Simulation summary

Task: estimate the PET-OMat-S (machine-learned potential) result for NbCrMo2C2N2 in P-3m1 (-1.5% uniaxial strain along [11-20]).
Answer: total energy per atom referenced to zero strain 3.519 meV atom⁻¹ and uniaxial stress (+ tensile, − compressive) -7.509 GPa

Q: What does r²SCAN give for orthorhombic FeZn3O4 in Amm2 (spins parallel)?
A: The net magnetization is 0.5 μ_B/atom.